Within r2SCAN+D3(BJ), SbTeSe4 [C2/c] (-0.75% biaxial strain in the (001) plane) is found to have a maximum first-shell Te–neighbour separation r_max of 2.804 Å and a perpendicular strain ε⊥ along the (001) normal of 0.667 %.